With WC, we obtain for AsBiO4 [Cmcm, No. 63] (remark: doubtful: it includes the strain energy of another functional's geometry) a ΔEf of -1.21 eV per atom. Experimentally, AsBiO4 (phase not stated) has a formation enthalpy of -795.21 kJ/mol (298.15 K).